Crystal, Symmetry, Theory, Result
cubic Pr₂WN₄, "Fd3̄m, No. 227", r2SCAN, density 7.72 g/cm³; formation energy with respect to competing phases 361 meV atom⁻¹
RuB, P-6m2, PBE, density 9.13 g/cm³; formation energy with respect to competing phases -49 meV atom⁻¹; cohesive energy 6.83 eV atom⁻¹; D(EF) 0.27 per eV per atom
cubic U₄Re₇Si₆, "Im3̄m, No. 229", r2SCAN, density 14.48 g/cm³; cohesive energy 6.52 eV atom⁻¹; D(EF) 0.51 per eV per atom
Hg3MnTe2Cl4, C2/m, r2SCAN+rVV10, density 6.26 g/cm³; formation energy with respect to competing phases 22 meV atom⁻¹; cohesive energy 2.46 eV atom⁻¹
cubic NaIn₂GaF₆, "Fm3̄m, No. 225", PBE, density 4.60 g/cm³; formation energy with respect to competing phases -4 meV atom⁻¹; cohesive energy 3.82 eV atom⁻¹
monoclinic LuYAc₂S₆, "P2₁/c, No. 14", r2SCAN, density 5.81 g/cm³; formation energy with respect to competing phases -4 meV atom⁻¹; cohesive energy 5.81 eV atom⁻¹
Pd5Ag2ZnSn2, I4/m, r2SCAN, density 10.77 g/cm³; formation energy with respect to competing phases 30 meV atom⁻¹; cohesive energy 3.83 eV atom⁻¹; D(EF) 0.37 per eV per atom
tetragonal CdRu₂O₄, "I4₁/amd, No. 141", r2SCAN, density 7.61 g/cm³; formation energy with respect to competing phases 120 meV atom⁻¹; cohesive energy 4.58 eV atom⁻¹; D(EF) 0.22 per eV per atom
hexagonal RbV₃Sb₅, "P6/mmm, No. 191", r2SCAN+rVV10, density 5.93 g/cm³; formation energy with respect to competing phases 6 meV atom⁻¹; cohesive energy 3.61 eV atom⁻¹; D(EF) 0.33 per eV per atom
tetragonal Ti₂Cd, "I4/mmm, No. 139", r2SCAN, density 6.34 g/cm³; formation energy with respect to competing phases -26 meV atom⁻¹; cohesive energy 3.56 eV atom⁻¹; D(EF) 0.56 per eV per atom
tetragonal LaIrAsO, "P4/nmm, No. 129", r2SCAN, density 9.65 g/cm³; formation energy with respect to competing phases -72 meV atom⁻¹; cohesive energy 6.24 eV atom⁻¹; D(EF) 0.28 per eV per atom
triclinic NiU₃O₁₀, "P1̄, No. 2", r2SCAN+U, density 7.69 g/cm³; formation energy with respect to competing phases -22 meV atom⁻¹